| crystal | case | theory | remark | result |
|---|---|---|---|---|
| previously adsorbate-free (110) face of rutile-structure GeO2 in which 2 bromine atoms take the place of each of 3.7 oxygen atoms per nm² | reaction O(surface) + 2 HBr(g) → 2 Br(surface) + H2O(g), 1.07 nm² surface cell | rev-vdW-DF2//r2SCAN+rVV10 | not checked against measurements; a rebuilt layer, which a real surface needn't reach; sensitive to the slab's thickness; this coverage is unstable against its neighbours, or a lower structure was missed | integral reaction energy at this coverage, averaged from zero coverage -0.64 eV; mean energy change of the reaction on going from 2.8 nm⁻² to this coverage 0.26 eV |
| isolated Hf adatom at the A-type step (square microfacet) of Re(0001) | - | transition-state theory on PBEsol with r2SCAN+rVV10's prefactor | the same calculation in r2SCAN+rVV10 missed its lab check on barriers | Γ_edge per path for hops along the step foot at 25 °C 1.5e+08 s⁻¹; Γ_edge per path for hops along the step foot at 100 °C 9.8e+08 s⁻¹; Γ_edge per path for hops along the step foot at 250 °C 8.4e+09 s⁻¹; Γ_edge per path for hops along the step foot at 400 °C 2.7e+10 s⁻¹ |
| hydroxylated α-Al2O3(0001) surface with 15.3 bridging OH groups per nm² | C atom (bonded to 3 H and C) of intact adsorbed AlH3(NEtMe2), coverage = 0.73/nm2 | r2SCAN on r2SCAN+rVV10 geometries | - | ground-state q_Bader(C) -0.02 e; Q_Bader of C (final state, incl. core-hole charge) -1.12 e; increase in the adsorbate's Bader electron population with the core hole (an overestimate of the charge transfer) 0.06 |
| OH-terminated bixbyite Y2O3(111) with a bridging OH density of 3.1 nm⁻² | Si atom (in SiH3; bonded to 3 H, and to O of the surface) of the adsorbed product of the step O-H* + SiH3(NiPr2) → O-SiH3* + HNiPr2, coverage = 0.52/nm2 | r2SCAN ΔSCF on r2SCAN+rVV10 geometries | not checked against measurements; the product may have lower forms | Si 2p3/2 binding energy shift relative to Si bonded to 3 H and N in gas-phase SiH3(NiPr2) -0.82 eV; Si 2p3/2 initial-state shift with respect to Si bound to 3 H and N in the gas-phase SiH3(NiPr2) molecule 0.02 eV; Si 2p3/2 CLS final-state contribution (ref. Si bonded to 3 H and N, gaseous SiH3(NiPr2)) -0.84 eV |